DFT results

| formula | case | functional | remark | result |
|---|---|---|---|---|
| amorphous SiO2 with 4.1 OH per nm² | reaction [CH3O3S]* + HfCl4 → Cl* + [CH3O3S]HfCl3 at a full inhibitor layer of methanesulfonic acid (bound by MeSO3H + OH* → CH3SO3* + H2O; 3.4 per nm²), 1.45 nm² cell, gas at 10 Pa | transition-state theory on rev-vdW-DF2//r²SCAN+rVV10 | not checked against measurements; one patch of a glass that a learned potential made; the slab has a lower form; with estimated vibrations | Arrhenius activation energy of the reaction from the adsorbed state (250 °C) 1.32 eV; log10 of the rate constant of the reaction from the adsorbed state in s⁻¹ (250 °C) 0.4; log10 of the reverse rate constant in s⁻¹ (250 °C) 4.4; Arrhenius activation energy of desorption of the gaseous product (250 °C) 0.96 eV; log10 of the rate constant of desorption of the gaseous product in s⁻¹ (250 °C) 11.1; log10 of the reaction probability per collision (250 °C) -9.1 |
| a-Al2O3 slab with 7.2 surface OH per nm² | reaction O-H* + MoO2Cl2 → O-MoO2Cl* + HCl at a full inhibitor layer of hexamethyldisilazane (bound by SiMe3(NHSiMe3) + H* → SiC3H9* + SiC3H11N; 2.7 per nm²), 1.11 nm² periodic slab, gas held at 10 Pa | transition-state theory on optB88-vdW//r²SCAN+rVV10 | not checked against measurements; from a constrained structure, not a true saddle; one patch of a glass that a learned potential made; the products lie above the transition state; the slab has a lower form; with estimated vibrations | Arrhenius activation energy of the reaction from the adsorbed state (400 °C) 0.54 eV; log10 of the rate constant of the reaction from the adsorbed state in s⁻¹ (400 °C) 9.2; log10 of the reaction probability per collision (400 °C) -4.4 |
| amorphous Si3N4 with 4.3 NH2 and 4.3 NH per nm² | reaction N-H* + SiH3Cl → N-SiH3* + HCl, 1.16 nm² cell, gas at 10 Pa | transition-state theory on r²SCAN+rVV10 | this method missed its lab check on sticking probabilities; its edge-sharing tetrahedra may be unusually reactive; one patch of a glass that a learned potential made; the slab has a lower form | Arrhenius activation energy of the reaction from the adsorbed state (250 °C) 0.66 eV; log10 of the prefactor of the reaction from the adsorbed state in s⁻¹ (250 °C) 12.9; log10 of the rate constant of the reaction from the adsorbed state in s⁻¹ (250 °C) 6.5; log10 of the reaction probability per collision (250 °C) -3.6 |
| Ru (0001), bare | reaction [C5H6O2]H* + Ta(NMe2)5 → [C5H6O2]Ta(NMe2)4* + HNMe2 (Ta(NMe2)5 = pentakis(dimethylamido)tantalum) at a full inhibitor layer of acetylacetone (enol) (bound by Hacac → C5H7O2* + ½ H2; 2.5 per nm²), 1.57 nm² periodic slab, gas held at 10 Pa | transition-state theory on r²SCAN+rVV10 | not checked against measurements; from a constrained structure, not a true saddle; with estimated vibrations | Arrhenius activation energy of the reaction from the adsorbed state (250 °C) 0.89 eV; log10 of the prefactor of the reaction from the adsorbed state in s⁻¹ (250 °C) 9.0; log10 of the rate constant of the reaction from the adsorbed state in s⁻¹ (250 °C) 0.5; log10 of the reverse rate constant in s⁻¹ (250 °C) 1.6; log10 of the reaction probability per collision (250 °C) -9.9 |